First-principles data

| compound | symmetry | system | method | remark | result |
|---|---|---|---|---|---|
| amorphous InGaZnO4 quenched at 3 K/ps | - | O atom (neighbours Ga at 1.84 Å (which has 4 O), In at 2.04 Å (4 O), Zn at 2.05 Å (4 O); 2.81 Å from the defect) at an O vacancy (charge +1; the missing O was bonded to 3 In; nearest metals In at 2.1 Å, In at 2.2 Å, In at 2.3 Å, Zn at 2.9 Å and Ga at 3.4 Å) | DFT-r2SCAN | not checked against measurements; a learned potential made the glass; this form is never the stable one in HSE06 | ¹⁷O isotropic hyperfine coupling constant -52.4 MHz; ¹⁷O hyperfine coupling Axx (smallest-magnitude principal value) -43.2 MHz; ¹⁷O HFC tensor principal value of intermediate magnitude -43.6 MHz; principal ¹⁷O HFCC (largest in magnitude) -70.2 MHz |
| amorphous SiBCN containing 8 atomic percent hydrogen (modeled as Si28B24N54C8H10) | - | one HF molecule | PBE0-D3(BJ) on r2SCAN+rVV10 geometries | not checked against measurements; the glass is a bond-switching model; for the intact gas, which may also react with the glass; may be too low, as a cell with no path isn't counted; in some cells the gas reacts beyond the saddle | energy barrier for permeation from the gas phase to the highest saddle point on the most favourable path through the glass, median across 3 simulation cells -0.09 eV; median migration energy Em of 3 model cells (deepest site to the peak of the lowest-barrier path across the glass) 0.69 eV |
| V_O + Cl near the interface of a-HfO2 on a-In2O3 | - | 1.3 Å deep in a-In2O3, measured from interface 1 | DFT-HSE06 | one site in one model | net spin moment of the cell at charge +1 0.00 Bohr magnetons; length of the shortest bond formed by the Cl atom, with In, charge state +1 2.4 Å; intrinsic atomic orbital (IAO) partial charge of Cl in charge state +1 -0.10 e |
| aqueous-phase [In(HO2)2(H2O)5]+ | - | capped octahedral, singlet, ligand bound by 2 O, protonated at O ×2; ligand, in any protonation state: peroxide | B3LYP-D4/C-PCM with no outer waters | - | In–O bond distance to the ligand 2.134 Å; shortest In–Ow bond distance 2.268 Å; longest In–water bond distance 2.467 Å |
| reaction HCl* → Cl* + H* on Al-terminated θ-CuAl2(001) precovered with 5.5 Cl per nm² | - | supercell area of 1.46 nm² | optB88-vdW//rev-vdW-DF2 | the same calculation in rev-vdW-DF2 missed its lab check on clean surfaces' barriers; any barrier to entering the layer is left out | ETS relative to the gas-phase reactant -0.04 eV |
| reaction Ni(CH2CHCH2)(Cp)* → Ni(CH2CHCH2)* + (Cp)* on Ni(111) | - | - | rev-vdW-DF2 | the saddle is mainly another motion than the bond's breaking | length of the breaking Ni-C bond in the transition state 1.99 Å; magnitude of the TS imaginary frequency with the slab atoms held fixed 48 cm^-1; transition-state net Bader charge of the adsorbate -0.23 e; ZPE correction to the forward barrier -0.10 eV |
| am-In2O3 | - | H atom (neighbours In at 1.78 Å (which has 4 O), In at 2.25 Å (5 O); nearest O at 2.52 and 2.58 Å) at an O vacancy holding one H (charge +1; as H on metal; the missing O was bonded to 4 In; nearest metals In at 1.8 Å, In at 2.6 Å, In at 2.6 Å, In at 3.6 Å and In at 3.6 Å) | LAK on r2SCAN geometries | such values missed their lab check, which had only other elements; a learned potential made the glass; includes a lasting rearrangement of the glass | ²H quadrupole coupling constant C_Q 0.048 MHz; η (EFG) 0.37 |
| gas-phase dissociation PH2(OEt) → PH(OEt) + H | - | - | CCSD(T)//ωB97X-D3(BJ) | not checked against measurements | energy required to break the bond at T = 0 K 3.31 eV |
| gas-phase dissociative ionization e⁻ + GeMe3I → GeMe3⁺ + I + 2 e⁻ | - | - | r2SCAN-D4//ωB97X-D3(BJ) | not checked against measurements | 0 K thermochemical threshold energy 9.50 eV |
| H_i at the SiO2/GaN interface for both polarities of GaN | - | in a-SiO2, 3.4 Å from interface 2 with the N face (000-1) of GaN, relaxed with 1 O bond(s) at charge +1 and 1 Ga bond(s) at charge -1 | TASK | one site in one model; includes a wider rearrangement of the stack; the same calculation in HSE06 missed its lab check | ε(+1/-1) − E_VBM, GaN 2.59 eV |
| t-Hf0.5Zr0.5O2:Sr (P42/nmc) with 3.12% Sr on the cation sublattice and 1.56% charge-compensating V_O on the O sublattice | - | in-plane cell vectors of the polar phase's (001) plane scaled by -2% biaxial strain, own orientation of lowest energy, one special quasi-random Zr16Hf15SrO63 cell | DFT (LDA) | not checked against measurements | computed energy band gap (counting any defect levels) 3.97 eV |
| amorphous ternary oxide containing indium and gallium in a mole ratio of 1 to 1 | - | Ga atom (bonded to 4 O; 3.26 Å from the defect) at interstitial H (charge +1; as a hydroxyl; nearest metals In at 2.6 Å, In at 2.7 Å, In at 2.7 Å, In at 3.0 Å and Ga at 3.0 Å) | LAK on r2SCAN geometries | such values missed their lab check; a learned potential made the glass; includes a lasting rearrangement of the glass | ⁷¹Ga quadrupole coupling constant (C_Q) 11.9 MHz |
| hydroxylated α-Al2O3 substrate, (0001) face, bridging OH site density 15.3 nm⁻² | - | reaction O-H* + WCl5 → O-WCl4* + HCl (first ligand exchange), 1.37 nm² supercell | r2SCAN+rVV10 | the saddle covers only part of the step | ΔZPE‡ (transition state minus adsorbed state) -0.09 eV; difference in zero-point energy between the transition state and the separated reactants -0.12 eV |
| P21/c monoclinic phase of Hf0.5Zr0.5O2 with Y dopants at 6.25% of cation sites and charge-neutralizing O vacancies at 1.56% of sites | - | in-plane cell vectors of the polar phase's (001) plane scaled by +3% biaxial strain, own orientation of lowest energy, one special quasi-random Hf15Zr15Y2O63 cell | DFT-r2SCAN | not checked against measurements | mean static relative permittivity at constant strain 19.1; clamped out-of-plane static permittivity, with the long and twofold axes both in the film plane 20.6; direction-averaged optical permittivity 4.60; lowest eigenvalue of the clamped static dielectric tensor 16.7; middle eigenvalue of the static dielectric tensor at fixed strain 19.9; greatest principal value of the static relative permittivity tensor at zero strain change 20.7 |
| bare 4H-SiC(11-20) | - | surface Si atom (bonded to 4 C; 1.5 Å below the surface's top heavy atom; one of 8 alike) | HSE06 ΔSCF on r2SCAN+rVV10 geometries | - | Si 2p3/2 binding energy (referenced to the vacuum level, calibrated to one measured line) 105.44 eV; Si 2p3/2 chemical shift referenced to the substrate's own Si 2p3/2 line -0.12 eV |
| amorphous AlOF | - | ligand transfer F* + SiHCl(CH3)2 → Cl* + SiHF(CH3)2, which hands Cl to a top Al atom (originally bonded to 4 F and 2 O), 1.39 nm² cell | transition-state theory on RPBE//r2SCAN+rVV10 | r2SCAN+rVV10 missed its lab check on barriers; one site of one small amorphous model; the starting site has a lower form | log10 of the pseudo-first-order rate constant in s⁻¹ per free site, from the gas at 1 Torr and 150 °C -18.7; log10 of the pseudo-first-order rate constant in s⁻¹ per free site, from the gas at 1 Torr and 250 °C -15.0; log10 of the pseudo-first-order rate constant in s⁻¹ per free site, from the gas at 1 Torr and 350 °C -12.5 |
| Mo(110) (clean surface) | - | tricarbonyl(cycloheptatriene)molybdenum adsorbed on a full inhibitor layer of (dimethylamino)trimethylsilane (bound by SiMe3(NMe2) → SiC5H14N* + ½ H2; 2.0 per nm²), less one molecule per cell,, surface cell area 1.54 nm² | transition-state theory on r2SCAN+rVV10 | not checked against measurements; the adsorbed molecule has taken so much charge that it has all but reacted; with estimated vibrations | Arrhenius activation energy Ea,des for desorption of the intact molecule, T = 250 °C 5.91 eV; log10 of the frequency factor for molecular desorption in s⁻¹ at 250 °C 21.3; 150 °C rate constant for desorption as the intact molecule, as log10(k/s⁻¹) -49.0; 250 °C rate constant for desorption as the intact molecule, as log10(k/s⁻¹) -35.6; 350 °C rate constant for desorption as the intact molecule, as log10(k/s⁻¹) -26.4 |
| clean silicon (100) surface with p(2×2) dimer buckling | - | band of the rock of CH3 bonded to Si (mixed with the antisymmetric Si-C stretch of CH3 bonded to Si; the 2nd highest in wavenumber of 3 such; 2 modes per cell) at the reacting site after the step SiMe3(NMe2) → SiMe3* + NMe2*, 1.2 nm² surface cell | r2SCAN+rVV10 | not checked against measurements; this method's intensities are noisy on Si and Ge, and weak ones by twofold or more; the product may have lower forms | IR intensity per cell with the field normal to the surface 2.7 km/mol |
| orthorhombic Zr2CuGe4 | Cmcm, no. 63 | r2SCAN-relaxed structure, c < a < b | LAK | - | ballistic conductance per unit area across the (111) plane 0.345 ×10¹⁵ S/m² |
| gas-phase reaction SiCl(CH3)3 + SiH(NH2)3 → SiH(CH3)3 + SiCl(NH2)3 | - | second reactant: a molecular model of a hydride on nitride; surface modeled: silicon nitride | ωB97X-D3(BJ) | - | length of the first reactant's silicon–chlorine bond undergoing reaction 2.08 Å; BO_Mayer(Si–Cl) of the reacting bond in reactant 1 1.09; q_Hirshfeld(Si) in the first reactant 0.39 e; reacting Si-H bond distance in reactant 2 1.49 Å; Mayer bond order (MBO) of the reactive Si–H bond in the second reactant 0.95; net atomic charge of Si in the second reactant from Hirshfeld analysis 0.42 e |
| reaction Ru(dmpd)* → Ru(CH3C(CH2)CC(CH2)CH3)* + H* on Ru(10-11) | - | dmpd: 2,4-dimethylpentadienyl | harmonic transition-state theory on RPBE//rev-vdW-DF2 | - | lg(k_fwd/s⁻¹) at 200 °C 5.3; lg(k_fwd/s⁻¹) at 300 °C 6.7; lg(k_fwd/s⁻¹) at 400 °C 7.7; log10 of the reverse rate constant in s⁻¹ at 300 °C, per site at unit coverages 6.2 |
| β-Ga2O3 | - | Va_Ga-F_O pair, charge 0, spin 1, on the Ga site with 4 O at a mean 1.84 Å and the O site with 3 Ga at a mean 1.91 Å, about C1 symmetry, nucleus: Ga with 4 O at 1.83 to 1.86 Å, 6.23 Å from the atom with the most spin | DD-PBE0 on HSE06 geometries | the isotropic part lacks core polarization | isotropic hf interaction constant a of ⁶⁹Ga -26.5 MHz; dipolar hyperfine coupling T(⁶⁹Ga) (A∥ = A_iso + 2T) 0.59 MHz |
| a 6-atom Mo cluster on α-cristobalite SiO2(101) with 4.9 Si-CH3 per nm² | - | lowest heaped or upright form | r2SCAN+rVV10 | - | shortest Mo-Mo distance in the cluster 2.18 Å; shortest distance to a surface H atom 2.17 Å; Q_Bader of the cluster 0.21 e; total Hirshfeld spin moment of the cluster 0.0 Bohr magnetons; E_adh, frozen free-cluster reference (positive = bound) 1.59 eV |
| formation of the InBr2⁺/Cl⁻ ion pair in electron collisions with free InClBr2 molecules | - | - | r2SCAN-D4//ωB97X-D3(BJ) | not checked against measurements | 0 K thermochemical threshold energy 7.93 eV |
| gas-phase dissociative electron attachment e⁻ + SnCl2(py) → SnCl(py)⁻ + Cl | - | py: pyridine | B2GP-PLYP-D3(BJ)//ωB97X-D3(BJ) | not checked against measurements; a ground state's spin is unsure | 0 K thermochemical threshold energy 3.33 eV |
| gas-phase reaction Zr(NMe2)3(dmae) → Zr(NMe2)3 + dmae | - | dmae: 2-dimethylaminoethoxo | a collision-limit estimate on ωB97M-V//PBE0-D3(BJ) | not checked against measurements | upper bound on log10(k∞/s⁻¹) at 200 °C -36.4; upper bound on log10(k∞/s⁻¹) at 300 °C -26.4; upper bound on log10(k∞/s⁻¹) at 400 °C -19.3 |
| Zr2NiP2 | P63/mmc | r2SCAN structure | DFT-r2SCAN | - | ballistic conductance per unit area across the (0001) plane 0.158 ×10¹⁵ S/m²; ballistic conductance per unit area across the (10-10) plane 0.177 ×10¹⁵ S/m²; ballistic conductance per unit area across the (11-20) plane 0.174 ×10¹⁵ S/m²; ballistic conductance per unit area across the (10-11) plane 0.176 ×10¹⁵ S/m² |
| Ir_Mo in free-standing monolayer 2H-MoSe2 | - | - | DFT-HSE06 | such sites, shapes and spins missed their lab check | net spin magnetic moment (q = 0) 1 Bohr magnetons; d_min(Ir–Se) in charge state 0 2.44 Å; atomic charge of Ir by Bader partitioning, total charge 0 0.02 e; d_min(Ir–Se) in charge state -1 2.46 Å; atomic charge of Ir by Bader partitioning, total charge -1 0.04 e; d_min(Ir–Se) in charge state -2 2.42 Å |
| In on Sn's site beside a vacancy of S in free-standing monolayer 1T-SnS2 | - | - | r2SCAN+rVV10 | such values missed their lab check | (+1/0) CTL above the VBM 1.39 eV; (+1/0) CTL below the CBM 0.57 eV; position of the +1/0 defect transition level relative to E_vac -5.73 eV; (0/−1) CTL above the VBM 1.80 eV; (0/−1) CTL below the CBM 0.15 eV; position of the 0/-1 defect transition level relative to E_vac -5.31 eV |
| [Cu(H2O)4]⁺(aq) + C2H7NO(aq) ⇌ [Cu(C2H7NO)(H2O)2]⁺(aq) + 2 H2O | - | ligand, in any protonation state: ethanolamine | r2SCAN-D4/SMD//B3LYP-D4 with no outer waters | the same calculation in ωB97M-V/SMD missed its lab check; the method's mean absolute error on like measurements is 8.8 log units | log10 of the stability constant at 25 °C 8.5 |
| hexagonal SrNi2Ge | P63/mmc, no. 194 | no grain boundaries, completely diffuse surface scattering, orientation average | RPBE + a Boltzmann size-effect model | not checked against measurements; its bulk resistivity comes from a calculation that missed its lab check | square-wire resistivity at 295 K and 5 nm linewidth 121 μΩ-cm; square-wire resistivity at 295 K and 10 nm linewidth 75.7 μΩ-cm; square-wire resistivity at 295 K and 20 nm linewidth 53.3 μΩ-cm; square-wire resistivity at 295 K and 50 nm linewidth 40.9 μΩ-cm |
| gas-phase reaction InEt3 + HF → InEt2F + C2H6 | - | - | CCSD(T)//PBE0-D3(BJ) | not checked against measurements; the reactants first form a complex; the barrier from the reactants' complex may be much higher | HTS − ΣH(separated reactants) at 298 K, one step 3.3 kJ mol⁻¹ |